the reaction SiCl2OC(CH3)(CHC(CH3)(O))* → acac* + SiCl2* on Si-terminated PtSi(011) (axes b < a < c), acac: acetylacetonate / optB88-vdW//rev-vdW-DF2 (remark: the same calculation in rev-vdW-DF2 missed its lab check; the barrier may be far too high, as the path may not begin at the reactant's lowest pose) / activation barrier relative to the adsorbed reactant 1.57 eV
breakdown of CH₂C(O)CC(CH)O already adsorbed on iridium (211) into CH₂C(O)CCO* and CH* / rev-vdW-DF2 (remark: this method missed its lab check) / activation barrier relative to the adsorbed reactant 1.33 eV